Simulation summary

the hexagonal Li2O2 (10-10) surface was studied in r²SCAN, where its r2SCAN molecular adsorption energy of CH4 equals -0.14 eV.
Within r²SCAN, the Pb2GeTeSe2 (11-20) surface [P3m1, No. 156] is found to have a r2SCAN molecular adsorption energy of CH4 of -0.09 eV.